{"compound": "reduced-density amorphous InGaZnO4 (ρ = 5.24 g cm⁻³)", "system": "O atom (bonded to 2 In and 1 Ga; 3.77 Å from the defect) at an O vacancy (charge 0; the missing O was bonded to 1 In, 1 Ga and 1 Zn; nearest metals In at 1.4 Å, Ga at 1.4 Å, Zn at 2.6 Å, Zn at 3.4 Å and Zn at 3.5 Å)", "method": "DFT-r2SCAN", "remark": "such values missed their lab check; a learned potential made the glass", "oxygen-17 quadrupolar coupling C_Q [MHz]": 5.45, "asymmetry ηQ of the quadrupole coupling tensor": 0.68}
{"compound": "amorphous multicomponent oxide with In, Ga and Zn cations in a mole ratio of 4:1:1", "system": "O atom (bonded to 3 In and 1 Ga; 3.58 Å from the defect) at an O vacancy (charge 0; the missing O was bonded to 4 In; nearest metals In at 1.6 Å, In at 2.0 Å, In at 2.2 Å, In at 2.6 Å and Ga at 3.7 Å)", "method": "HSE06 on r2SCAN geometries", "remark": "such values missed their lab check; a learned potential made the glass; it may ionize in a larger cell", "oxygen-17 quadrupolar coupling C_Q [MHz]": 2.89}
{"compound": "amorphous In-Ga-Zn oxide (In:Ga:Zn = 5:1:6)", "system": "O atom (bonded to 1 In and 3 Zn at 1.95 to 2.13 Å), defect-free, quenched sample 1", "method": "DFT-r2SCAN", "remark": "such values missed their lab check; a learned potential made the glass", "oxygen-17 quadrupolar coupling C_Q [MHz]": -3.02, "asymmetry ηQ of the quadrupole coupling tensor": 0.76}
{"compound": "amorphous multicomponent oxide with In, Ga and Zn cations in a mole ratio of 1:1:2", "system": "O atom (bonded to 1 In, 2 Ga and 1 Zn; 3.92 Å from the defect) at an O vacancy holding one H (charge -1; as H on metal; the missing O was bonded to 2 In and 2 Zn; nearest metals In at 1.7 Å, Zn at 1.9 Å, Zn at 2.0 Å, Zn at 2.6 Å and Zn at 3.3 Å)", "method": "HSE06 on r2SCAN geometries", "remark": "such values missed their lab check; a learned potential made the glass; it may ionize in a larger cell; metals trap two of the electrons, and in HSE06 such forms are almost never as stable as charge +1; includes a lasting rearrangement of the glass", "oxygen-17 quadrupolar coupling C_Q [MHz]": 2.99}
{"compound": "amorphous multicomponent oxide with In, Ga and Zn cations in a mole ratio of 2:2:1", "system": "O atom (bonded to 2 In and 1 Ga at 1.83 to 2.13 Å), undefected host, quenched structure no. 4", "method": "DFT-r2SCAN", "remark": "such values missed their lab check; a learned potential made the glass", "oxygen-17 quadrupolar coupling C_Q [MHz]": 5.85, "asymmetry ηQ of the quadrupole coupling tensor": 0.39}
{"compound": "amorphous multicomponent oxide with In, Ga and Zn cations in a mole ratio of 2:1:1", "system": "O atom (bonded to 1 In and 2 Zn; 3.98 Å from the defect) at interstitial H (charge +1; as a hydroxyl; nearest metals In at 2.6 Å, Ga at 2.6 Å, In at 2.7 Å, Ga at 2.8 Å and In at 2.8 Å)", "method": "DFT-r2SCAN", "remark": "such values missed their lab check; a learned potential made the glass", "oxygen-17 quadrupolar coupling C_Q [MHz]": 4.16, "asymmetry ηQ of the quadrupole coupling tensor": 0.44}
{"compound": "amorphous In-Ga-Zn oxide (In:Ga:Zn = 2:3:1)", "system": "O atom (bonded to 1 In and 2 Ga; 3.91 Å from the defect) at an O vacancy holding one H (charge -1; as H on metal; the missing O was bonded to 1 In and 2 Ga; nearest metals Ga at 1.8 Å, Ga at 1.8 Å, In at 2.1 Å, Ga at 3.6 Å and Ga at 3.6 Å)", "method": "HSE06 on r2SCAN geometries", "remark": "such values missed their lab check; a learned potential made the glass; it may ionize in a larger cell; metals trap two of the electrons, and in HSE06 such forms are almost never as stable as charge +1", "oxygen-17 quadrupolar coupling C_Q [MHz]": 6.51}
{"compound": "amorphous multicomponent oxide with In, Ga and Zn cations in a mole ratio of 2:1:2", "system": "O atom (bonded to 2 In and 2 Zn at 2.02 to 2.25 Å), undefected host, quenched structure no. 2", "method": "r2SCAN with semicore states", "remark": "such values missed their lab check; a learned potential made the glass; the sign means little, as η is near 1", "oxygen-17 quadrupolar coupling C_Q [MHz]": -2.41}
{"compound": "amorphous indium zinc oxide with an atomic In:Zn ratio of 1:3", "system": "O atom (bonded to 2 In and 2 Zn; 2.62 Å from the defect) at an O vacancy holding two H (charge 0; as two H on metals; the missing O was bonded to 2 In and 2 Zn; nearest metals Zn at 1.9 Å, Zn at 2.3 Å, In at 2.4 Å, In at 2.6 Å and Zn at 2.7 Å)", "method": "HSE06 on r2SCAN geometries", "remark": "such values missed their lab check; a learned potential made the glass; includes a lasting rearrangement of the glass", "oxygen-17 quadrupolar coupling C_Q [MHz]": 3.50}
{"compound": "amorphous multicomponent oxide with In, Ga and Zn cations in a mole ratio of 3:1:2", "system": "O atom (bonded to 1 In, 2 Ga and 1 Zn; 3.15 Å from the defect) at an O vacancy (charge 0; the missing O was bonded to 2 In and 1 Ga; nearest metals In at 1.7 Å, In at 2.3 Å, Ga at 2.4 Å, Ga at 3.1 Å and Zn at 3.5 Å)", "method": "LAK on r2SCAN geometries", "remark": "such values missed their lab check; a learned potential made the glass; it may ionize in a larger cell", "oxygen-17 quadrupolar coupling C_Q [MHz]": -2.37}
{"compound": "amorphous In-Ga oxide (In:Ga = 1:1)", "system": "O atom (bonded to 3 Ga at 1.87 to 1.94 Å), defect-free, quenched sample 4", "method": "LAK on r2SCAN geometries", "remark": "such values missed their lab check; a learned potential made the glass", "oxygen-17 quadrupolar coupling C_Q [MHz]": 5.54}
{"compound": "amorphous multicomponent oxide with In, Ga and Zn cations in a mole ratio of 1:3:6", "system": "O atom (bonded to 3 Zn; 3.06 Å from the defect) at interstitial H (charge -1; as H on metal; nearest metals Zn at 1.7 Å, In at 1.9 Å, Zn at 2.8 Å, Zn at 2.9 Å and Zn at 3.2 Å)", "method": "DFT-r2SCAN", "remark": "such values missed their lab check; a learned potential made the glass; usually not the lowest form at this charge", "oxygen-17 quadrupolar coupling C_Q [MHz]": 4.65, "asymmetry ηQ of the quadrupole coupling tensor": 0.42}
{"compound": "amorphous indium gallium oxide with an atomic In:Ga ratio of 1:5", "system": "O atom (bonded to 1 In and 2 Ga; 3.73 Å from the defect) at interstitial H (charge -1; as H on metal; nearest metals Ga at 1.5 Å, Ga at 2.8 Å, Ga at 3.1 Å, Ga at 3.3 Å and In at 3.4 Å)", "method": "DFT-r2SCAN", "remark": "such values missed their lab check; a learned potential made the glass; usually not the lowest form at this charge", "oxygen-17 quadrupolar coupling C_Q [MHz]": 6.33, "asymmetry ηQ of the quadrupole coupling tensor": 0.19}
{"compound": "amorphous indium zinc oxide with an atomic In:Zn ratio of 1:1", "system": "O atom (bonded to 1 In and 3 Zn; 3.10 Å from the defect) at interstitial H (charge -1; as a hydroxyl; nearest metals In at 2.6 Å, In at 2.6 Å, Zn at 2.7 Å, In at 2.7 Å and In at 2.9 Å)", "method": "HSE06 on r2SCAN geometries", "remark": "such values missed their lab check; a learned potential made the glass; it may ionize in a larger cell; metals trap two of the electrons, and in HSE06 such forms are almost never as stable as charge +1; the sign means little, as η is near 1", "oxygen-17 quadrupolar coupling C_Q [MHz]": -2.70}
{"compound": "amorphous indium zinc oxide with an atomic In:Zn ratio of 1:2", "system": "O atom (bonded to 1 In and 3 Zn; 3.37 Å from the defect) at an O vacancy (charge 0; the missing O was bonded to 4 In; nearest metals In at 1.7 Å, In at 1.8 Å, In at 2.5 Å, Zn at 2.9 Å and In at 2.9 Å)", "method": "DFT-r2SCAN", "remark": "such values missed their lab check; a learned potential made the glass; includes a lasting rearrangement of the glass", "oxygen-17 quadrupolar coupling C_Q [MHz]": 3.84, "asymmetry ηQ of the quadrupole coupling tensor": 0.45}
{"compound": "amorphous gallium zinc oxide with an atomic Ga:Zn ratio of 5:1", "system": "O atom (bonded to 3 Ga; 3.82 Å from the defect) at interstitial H (charge -1; as H on metal; nearest metals Ga at 1.5 Å, Ga at 1.8 Å, Ga at 3.0 Å, Ga at 3.1 Å and Ga at 3.2 Å)", "method": "DFT-r2SCAN", "remark": "such values missed their lab check; a learned potential made the glass; usually not the lowest form at this charge", "oxygen-17 quadrupolar coupling C_Q [MHz]": 4.43, "asymmetry ηQ of the quadrupole coupling tensor": 0.29}
{"compound": "amorphous In-Ga oxide (In:Ga = 3:1)", "system": "O atom (bonded to 2 In and 1 Ga; 2.61 Å from the defect) at interstitial H (charge -1; as H on metal; nearest metals In at 1.8 Å, In at 1.9 Å, Ga at 3.1 Å, In at 3.2 Å and In at 3.4 Å)", "method": "LAK on r2SCAN geometries", "remark": "such values missed their lab check; a learned potential made the glass; usually not the lowest form at this charge; includes a lasting rearrangement of the glass", "oxygen-17 quadrupolar coupling C_Q [MHz]": 3.19}
{"compound": "amorphous multicomponent oxide with In, Ga and Zn cations in a mole ratio of 1:4:1", "system": "O atom (bonded to 3 Ga; 3.24 Å from the defect) at interstitial H (charge -1; as H on metal; nearest metals Ga at 1.6 Å, Zn at 2.5 Å, Ga at 2.7 Å, In at 2.9 Å and In at 3.3 Å)", "method": "LAK on r2SCAN geometries", "remark": "such values missed their lab check; a learned potential made the glass; usually not the lowest form at this charge", "oxygen-17 quadrupolar coupling C_Q [MHz]": 6.19}
{"compound": "amorphous multicomponent oxide with In, Ga and Zn cations in a mole ratio of 3:1:1", "system": "O atom (bonded to 2 In and 2 Ga; 3.72 Å from the defect) at an O vacancy holding two H (charge +2; as one H on metal and a hydroxyl; the missing O was bonded to 3 In; nearest metals In at 1.8 Å, In at 2.5 Å, In at 2.7 Å, Zn at 3.3 Å and In at 3.5 Å)", "method": "DFT-r2SCAN", "remark": "such values missed their lab check; a learned potential made the glass", "oxygen-17 quadrupolar coupling C_Q [MHz]": -2.48, "asymmetry ηQ of the quadrupole coupling tensor": 0.62}
{"compound": "amorphous multicomponent oxide with In, Ga and Zn cations in a mole ratio of 4:2:3", "system": "O atom (bonded to 2 Ga and 2 Zn; to 1 In, 2 Ga and 1 Zn without the defect; 3.34 Å from the defect) at an O vacancy holding one H (charge -1; as H on metal; the missing O was bonded to 1 In, 1 Ga and 1 Zn; nearest metals Zn at 1.8 Å, In at 1.8 Å, In at 2.8 Å, In at 2.9 Å and Ga at 3.1 Å)", "method": "DFT-r2SCAN", "remark": "such values missed their lab check; a learned potential made the glass; metals trap two of the electrons, and in HSE06 such forms are almost never as stable as charge +1", "oxygen-17 quadrupolar coupling C_Q [MHz]": -2.43, "asymmetry ηQ of the quadrupole coupling tensor": 0.45}
{"compound": "amorphous indium gallium oxide with an atomic In:Ga ratio of 2:1", "system": "O atom (bonded to 1 In and 2 Ga; 2.64 Å from the defect) at an O vacancy holding two H (charge 0; as two H on metals; the missing O was bonded to 3 In and 1 Ga; nearest metals Ga at 1.9 Å, In at 2.2 Å, In at 2.3 Å, In at 2.5 Å and In at 3.4 Å)", "method": "HSE06 on r2SCAN geometries", "remark": "such values missed their lab check; a learned potential made the glass", "oxygen-17 quadrupolar coupling C_Q [MHz]": 6.60}
{"compound": "amorphous gallium zinc oxide with an atomic Ga:Zn ratio of 1:1", "system": "O atom (bonded to 3 Ga; 2.78 Å from the defect) at interstitial H (charge -1; as a hydroxyl; nearest metals Ga at 2.4 Å, Ga at 2.5 Å, Zn at 2.5 Å, Ga at 2.7 Å and Ga at 2.9 Å)", "method": "HSE06 on r2SCAN geometries", "remark": "such values missed their lab check; a learned potential made the glass; metals trap two of the electrons, and in HSE06 such forms are almost never as stable as charge +1; includes a lasting rearrangement of the glass", "oxygen-17 quadrupolar coupling C_Q [MHz]": 5.55}
{"compound": "amorphous In-Ga-Zn oxide (In:Ga:Zn = 10:1:1)", "system": "O atom (bonded to 4 In at 2.15 to 2.21 Å), defect-free, quenched sample 4", "method": "DFT-r2SCAN", "remark": "such values missed their lab check; a learned potential made the glass; the sign means little, as η is near 1", "oxygen-17 quadrupolar coupling C_Q [MHz]": -1.05, "asymmetry ηQ of the quadrupole coupling tensor": 0.92}
{"compound": "amorphous In-Ga-Zn oxide (In:Ga:Zn = 1:2:1)", "system": "O atom (bonded to 3 In; 3.29 Å from the defect) at an O vacancy (charge +2; the missing O was bonded to 1 In and 2 Ga; nearest metals Ga at 2.0 Å, In at 2.4 Å, Ga at 2.6 Å, Zn at 2.6 Å and In at 3.2 Å)", "method": "LAK on r2SCAN geometries", "remark": "such values missed their lab check; a learned potential made the glass; includes a lasting rearrangement of the glass", "oxygen-17 quadrupolar coupling C_Q [MHz]": 4.23}